{"compound": "V2AlN", "space_group": "P63/mmc", "method": "RPA@PBEsol", "remark": "doubtful: it includes the strain energy of another functional's geometry", "energy of formation [eV/atom]": -0.79}
{"compound": "Ga5Al2As3Sb4", "space_group": "R3m", "method": "PET-OMat-S (machine-learned potential)", "energy of formation [eV/atom]": -0.22}